DFT results

[r2SCAN with spin-orbit coupling] AgInTe2 in I-42d: r2SCAN spin splitting at the conduction band minimum = 0.000 meV, Rashba coupling strength αR at the bottom of the conduction band in r2SCAN = 0.02 eV Å, r2SCAN VBM valley splitting = 0.000 meV